DFT results

ωB97M-V/SMD//B3LYP-D4 predicts that the second intermediate in the aqueous oxidation of the Si-H bond of Si(SiH3)(NH2)(OH)-H (a cluster model of silicon with nitrogen) by H2O2 (3 further explicit waters, etchant at 1 mol/L, multistep oxidation; at this point: adduct) has a WBI of the Si–H bond to the leaving group of 0.85, an intrinsic atomic orbital partial charge on the central silicon atom of 1.19 e and a leaving H atom charge (IAO) of -0.22 e.
ωB97M-V/SMD//B3LYP-D4 gives the transition state in the aqueous cleavage of the Si-H bond of SiH(SiH3)2-H (a cluster model of silicon) by water (helped by H3PO4) (3 further explicit waters, etchant at 1 mol/L, direct path with no adduct; at this point: Si-O forms, Si-H breaks and 4 H transfers) a WBI of the Si–H bond to the leaving group of 0.39, an intrinsic atomic orbital partial charge on the central silicon atom of 0.44 e, a leaving H atom charge (IAO) of -0.23 e and a Wiberg bond order of the Si–O bond being formed of 0.37.